## In2V2O7 (space group Pnma)
r2SCAN+U results
K$_{0}$: 212 GPa

## Nb$_{3}$O(20$\bar{2}$5) surface (space group R$\bar{3}$c)
DFT (r2SCAN) results
E$_{vac}$ − E$_{F}$: 3.67 eV

## Pd5B2 (space group C2/c), (201) surface
DFT (r2SCAN) results
surface energy: 1.69 J/m²

## ErAgSn (space group P6$_{3}$mc)
DFT (r2SCAN) results
formation energy: -0.64 eV atom⁻¹

## ZrMnSi (space group Pnma)
DFT (r2SCAN) results
particle elongation (Gibbs–Wulff construction): 1.031
flatness of the equilibrium crystal habit: 1
largest {hkl} Wulff area fraction: 33 %
average surface energy of the equilibrium crystal shape: 2.03 J/m²
formation energy at a particle size of 5 nm: -0.509 eV atom⁻¹
sphericity of the Wulff shape: 0.95

## Sc$_{2}$ThN$_{3}$ (space group P$\bar{3}$m1)
DFT (r2SCAN) results
K$_{0}$: 184 GPa

## GdO(NO$_{2}$) (space group Aem2)
r2SCAN+rVV10 results
max. atomic moment: 6.86 Bohr magnetons
magnetic polarization J: 0.00 T
energetic preference for ferromagnetism over the lowest-lying alternative ordering: -4 meV per magnetic atom

## Sc$_{3}$P$_{2}$S(1 0 5) surface (space group Immm)
DFT (PBEsol) results
surface energy: 1.04 J/m²